1. ULuF₆ [Fm3̄m]: r2SCAN+U energy above hull 137 meV/atom, density 4.90 g/cm³